Simulation summary

We ran DFT-r2SCAN on an O–Sb defect pair (O(i)–Sb(Ge)) in Ge (germanium) (defect charge +1, lattice constants taken from experiment) and found that its Bader charge of one Ge atom 4.8 Å from the defect center is 0.01 e, its Bader charge of one Ge atom 5.0 Å from the defect center is -0.03 e and its Bader charge of one Ge atom 5.4 Å from the defect center is 0.01 e.